tetragonal Nb-Ir-Al compound NbIr2Al5 (I4/mmm), on the lattice of NbNi2Al5
functional: MACE-MPA-0 (machine-learned potential)
incompressibility: 244 GPa

tetragonal manganese telluride MnTe (I-4m2)
functional: HSE06
magnetic moment per atom: 0.00 μ_B/atom